{"compound": "NPtTi2V", "space_group": "No. 123", "method": "DFT-r2SCAN", "bulk modulus [GPa]": 218}
{"compound": "HoAsSe", "space_group": "Pnma", "method": "DFT-r2SCAN", "bulk modulus [GPa]": 82}
{"compound": "NaAuBr4·2H2O", "space_group": "No. 62", "method": "r²SCAN+rVV10", "bulk modulus [GPa]": 18}
{"compound": "Fe3Ni12Ge", "space_group": "P4/mmm", "method": "DFT-r2SCAN", "bulk modulus [GPa]": 211}